First-principles data

When Ca2La4Hf2ON (I4/mmm) is calculated with r2SCAN, the computed band-gap energy is 0.0 eV.

When cubic Hf3TiN (Pm-3m, No. 221) is calculated with PBEsol, the ΔEf is -0.8 eV/atom.

When rhombohedral Sn3PbS8 (R-3, No. 148) is calculated with LDA (remark: doubtful: it includes the strain energy of another functional's geometry), the PbS2–SnS2 mixing energy (Pa-3 endmembers as reference) is -0.985 meV/atom.

When orthorhombic MgZn3O4 (Cmmm, No. 65) (-2.4% axial strain in the [100] direction) is calculated with PET-MAD-S 1.6 (machine-learned potential), the lattice thermal conductivity (κxx + κyy + κzz)/3 at 300 K is 10.05 W/m·K and the direction-averaged lattice contribution to the thermal conductivity at 300 K with every element isotopically pure is 10.20 W/m·K.

When tetragonal Ca3SnSe4 (P4/mmm, No. 123) (at 1 GPa) is calculated with HISS, the computed minimum direct band gap is 0.726 eV.

When rhombohedral Na8SF6 (R-3, No. 148) (lattice parameters set to Ag8SF6 values) is calculated with PBEsol (remark: without LO-TO splitting), the highest optical phonon frequency at Γ is 381 cm-1.

We ran LDA on orthorhombic SiGeCl4 (Pmn2_1, No. 31) (under biaxial strain of +1% in the (100) plane) and found that its computed minimum direct band gap is 1.930 eV.

We ran optB88-vdW on orthorhombic CaAg3Al2 (Cmmm, No. 65) and found that its ΔEf is -0.3 eV/atom.